Computed values

## densified form of amorphous SiO$_{2}$, one CH4 molecule, min.-energy site, 1 cell, d(center–nearest atom) = 2.45 Å in pristine glass, min. contact d(H···O) = 2.18 Å
r2SCAN+rVV10 results
remark: not checked against measurements; the glass is a bond-switching model
ΔE$_{sol}$ (free gas → dissolved state, negative if exothermic): 0.40 eV
zero-point energy correction to the solution energy: 0.12 eV